- hydroxylated monoclinic HfO2(001), with 7.6 bridging OH per nm², C atom (in C11H24N3Zr; bonded to 3 H, N and Zr) of reacted ZrCp(NMe2)3 (turned into C11H24N3Zr (with H from the slab, on Hf and O)), coverage 0.95 per nm²: r²SCAN on r²SCAN+rVV10 geometries (remark: other products may be lower) Bader atomic charge q(C) in the electronic ground state 0.20 e, net Bader charge of the core-ionized carbon atom, core-hole charge included -0.85 e, core-hole-induced increase in the adsorbate's Bader electron count (overestimates CT) 0.16